Simulation summary

When AlAs$_{2}$In$_{2}$N (No. 156) is calculated with DFT (LDA), the lowest Γ-point phonon frequency excluding acoustic modes (imaginary reported as negative) is 46.37 cm⁻¹.
We ran SG4 on NaAg3Br3I (P4/mmm) and found that its average high-frequency dielectric constant is 5.816 and its directionally averaged long-wavelength refractive index is 2.412.
When Cu$_{3}$GaMg$_{4}$ (No. 123) is calculated with DFT (r2SCAN), the mass density is 4.653 g/cm³, the average nearest-neighbor distance is 2.728 Å and the average nearest-neighbor distance at the 8-coordinate Cu site is 2.712 Å.
When ordered In$_{0.5}$Ga$_{0.5}$P$_{0.5}$Sb$_{0.25}$As$_{0.25}$ (No. 3) is calculated with DFT-PBEsol, the volume per atom is 25 Å^3/atom.